DFT results

| formula | space group | theory | bulk modulus [GPa] |
|---|---|---|---|
| Ga27GeAs26 | F-43m | r²SCAN | 72 |